DFT results

Calculations on the reaction AlH3(N(CH3)3)* → AlH2(N(CH3)3)* + H* on Al-terminated RuAl(100) precovered with 1.9 tmm per nm² (1.07 nm² cell, tmm: trimethylenemethane) with r2SCAN+rVV10//rev-vdW-DF2 (remark: the same calculation in rev-vdW-DF2 missed its lab check on clean surfaces' barriers) yield an activation barrier from the adsorbed reactant of 1.02 eV, an energy of the transition state relative to the gas-phase reactant of -1.33 eV and an energy of the transition state less that on the clean surface, both relative to the gas of -0.01 eV.